Task: estimate the PET-OMat-S (machine-learned potential) result for Ti3SeS2 in P-6m2, no. 187 (-1% [0001] uniaxial strain).
Answer: average volume per atom 15.6 Å^3/atom

Q: What does r2SCAN give for Ge5C7 in Cm, no. 8?
A: The average volume per atom is 12.3 Å^3/atom.

Task: estimate the r2SCAN result for Pb3Ti2SnO9 in Pm (+0.75% biaxial strain in the (001) plane).
Answer: average volume per atom 13.2 Å^3/atom

Q: What does PET-OMat-S (machine-learned potential) give for PtCo3Ge4 in Pm, no. 6?
A: The average volume per atom is 14.2 Å^3/atom.